an extra Ga atom in amorphous TaC, relaxed from the largest voids, mean over sites
functional: DFT-r2SCAN
remark: this method missed its lab check; a learned potential made the glass; the glass settled further at some sites; an estimate, as the glass settled further at some sites; a lower path may be missing; other atoms move most in some hops; single hops understate the barrier to diffusion
solution energy at the saddle point of the lowest-barrier hop, relative to bulk Ga: 2.40 eV